CuNi$_2$Co$_2$ (P$\bar{3}$m1, No. 164) by r2SCAN => B$_0$ 207 GPa
Bi4AuTe3 (R-3m) by r2SCAN+D4 => B$_0$ 39 GPa
Cu11Se6 (P-1) by r2SCAN => B$_0$ 26 GPa
W$_2$La$_2$O$_9$ (Pbcn, No. 60) by r2SCAN => B$_0$ 75 GPa
ZnCeCsSe$_2$S (Cmcm, No. 63) by r2SCAN => B$_0$ 26 GPa
Cu2MgSiS4 (Pmn21) by r2SCAN => B$_0$ 80 GPa
AlMgSbTe (Pc, No. 7) by r2SCAN+rVV10 => B$_0$ 46 GPa
Bi3O4Cl (P2/c) by r2SCAN+rVV10 => B$_0$ 42 GPa